Simulation summary

DD-PBE0 on HSE06 geometries gives the Y_Zr-N_O associate in monoclinic ZrO2 (P21/c) (charge +1, spin 1/2, on the O site with 3 Zr at a mean 2.09 Å, about C1 symmetry, nucleus: Zr with 7 O at 2.04 to 2.30 Å, 3.14 Å from the atom with the most spin) (remark: the isotropic part is numerically unsure by about 3 MHz; the isotropic part lacks core polarization) a ⁹¹Zr isotropic hyperfine coupling constant of -16.7 MHz.